Formula  Symmetry  System  Method  Remark  Result
c-BN  -  oxygen interstitial defect, uncharged defects, concentration 1×10^20 cm^-3  r²SCAN + T-matrix and Boltzmann transport  this method missed its lab check  suppression of the phonon thermal conductivity at room temperature 49 %; extra thermal resistivity at room temperature 1.2 m K/kW
polar Pca2₁ phase of ZrO2 with 6.25 cat.% Si  -  (001) film, -1% biaxial strain, one Zr30Si2O64 SQS  r²SCAN+rVV10  -  Bader charge of Si (average) 3.31 e; Bader charge of Zr (average) 2.69 e; Bader charge of O (average) -1.36 e
a-InGaZnO4 model prepared by cooling at 270 K/ps  -  Ga atom (bonded to 4 O; 3.85 Å from the defect) at an O vacancy (charge +2; the missing O was bonded to 1 In, 1 Ga and 1 Zn; nearest metals Zn at 2.0 Å, In at 2.3 Å, Ga at 2.5 Å, Zn at 3.1 Å and In at 3.3 Å)  DFT-r2SCAN  such values missed their lab check; a learned potential made the glass  ⁷¹Ga quadrupole coupling C_Q (eQV_zz/h) -14.0 MHz; quadrupolar asymmetry parameter ηQ 0.79
dissociative ionization of gaseous TaS by electron impact to form Ta⁺ + S + 2 e⁻  -  -  ωB97M-V//ωB97X-D3(BJ)  not checked against measurements; a ground state's spin is unsure; an atom's spin-orbit lowering may be too small  Eth (thermochemical, 0 K) 12.94 eV
monoclinic HfO2  P2_1/c  tantalum interstitial defect, charge +1, atom: O with 1 Ta at 2.08 Å and 3 Hf at 2.12 to 2.19 Å, 2.1 Å from the defect  r²SCAN ΔSCF  such values missed their lab check  O 1s XPS chemical shift vs. the equivalent site in the defect-free crystal 0.72 eV; ΔEB(O 1s) relative to the perfect-crystal O site average 0.48 eV; initial-state contribution to the O 1s core-level shift relative to the same site in the perfect crystal 0.89 eV; final-state term of the O 1s CLS (referenced to the equivalent site in the defect-free bulk) -0.17 eV
F2 on an otherwise clean W(110) surface  -  coverage 0.88 per nm², reacted: split into 2 × F (on W), 1 F-F bond opened  RPBE  -  shortest bond length between an F atom of the adsorbate and an W atom of the surface 2.16 Å
Pca2₁ Hf0.5Zr0.5O2 with 6.25% Y on cation sites, compensated by vacancies on 1.56% of O sites  -  (001)-oriented film at +2% epitaxial strain, biaxial, one Hf15Zr15Y2O63 special quasirandom structure, uniform switching through the Pbcm phase, oxygen ions passing through the cation planes  DFT (LDA)  not checked against measurements  barrier height for polarization switching 143.0 meV per formula unit; energy of the switched state referenced to the as-built state, dopants staying on the same sites 3.7 meV per formula unit; ferroelectric polarization Ps along c, half of the total reversal 2P_s 67.1 μC/cm²
interstitial H in amorphous In-Zn oxide (In:Zn = 5:1)  -  mean over 4 sites with 3 In around the site  DFT-HSE06  a learned potential made the glass; not checked against measurements; in r2SCAN it would probably ionise first at some sites; a larger cell would probably lower r2SCAN's barrier at some sites  Ea,min of a single metal-to-metal H hop, q = -1 0.87 eV